DFT results

V2SrBaO7 [C2] was studied in PET-MAD-S 1.6 (machine-learned potential) (remark: doubtful: the cell and its end members may not have kept one structure), where its ΔE_mix vs. C2/m Sr2V2O7 and C2/m Ba2V2O7 equals -0.432 meV atom⁻¹.